According to LC-ωPBE-D3(BJ)/SMD//B3LYP-D4, aqueous-phase scission of the niobium–oxygen bond in NbO(OH)2-ONbO(OH)2 (a molecular model for Nb2O5) by H3PO4 (with 3 extra explicit water molecules and 1 M etchant, route where the new group first attaches to the metal) (remark: this method missed its lab check; the change with temperature is unreliable; rough, as its top isn't a saddle; the metal has fewer neighbors than in many solids, so may react far more easily than its film; the metal may hold too few waters; ωB97M-V's barriers on metals are below measured ones; forms with a further bridge, which can be much lower, were left out) has a log10 of the Eyring rate per bond in s⁻¹ (80 °C, 1 mol/L of etchant) of 6.5 and a log10 of the Eyring rate per bond in s⁻¹ (160 °C, 1 mol/L of etchant) of 7.6.